Calculated properties

tetragonal AuCl (space group I4₁/amd, no. 141), substitutional I impurity at the Cl site, I doping level: 25% | evGW0@r2SCAN | calculated largest energy gap near the Fermi level 4.000 eV | calculated HOMO-LUMO gap 4.000 eV
tetragonal Al₄Ba₂MgZn₃ (space group P-4m2, no. 115), neutral interstitial Al, pure-element reservoirs, 30-atom supercell | SevenNet-l3i5 (machine-learned potential) | E_f 0.4 eV
Ir₂Sc₄Si, (0001)-oriented film, around 15 Å in thickness, indices relative to the ordered structure's axes, outermost Sc exchanged for Hf | r2SCAN meta-GGA | vacuum work function 2.9 eV
orthorhombic As₃CoMn₃Ru₂ (space group Amm2, no. 38), (010) surface plane, 11.0-Å-thick slab | r2SCAN meta-GGA | total magnetic moment per atom 1.5 μB/atom
triclinic Nb₂NiS₄SeTe (space group P-1, no. 2) | HISS+SOC | calculated bandgap 0.0 eV
MAX-phase CGaNb₂, substitutional Sc impurity at the Nb site, substitution level 1/16 | DFT (PBEsol) | density of states within about 0.4 eV of the Fermi energy 0.388 states/eV per atom
orthorhombic HfSnZr (space group Pnma, no. 62) | DFT (PBEsol) | E_form -0.5 eV per atom
L12 AgPt₃ (space group Pm-3m, no. 221), substitutional Ir impurity at the Pt site, substitution level 1/24 | DFT (PBEsol) | substitution energy 0.7 eV
ZrO2 (space group Pbcn) | HSE06 hybrid DFT | bulk modulus 167 GPa; vs observed: ZrO2 (ZrO2 type, 7-coordinated, P21/c): bulk modulus = 210 GPa
rhombohedral GeInSbTe₄ (space group R3m, no. 160), nanosheet, 2 monolayers | HSEsol (remark: doubtful) | electron affinity χ 5.3 eV
LiBa3SrB3N6 (space group R-3m) | HSE12s | calculated bandgap 3.3 eV
trigonal Cl₂GeY₂ (space group P-3m1, no. 164), nanosheet, 1-layer-thick film | HSE06+D3 | calculated bandgap 0.6 eV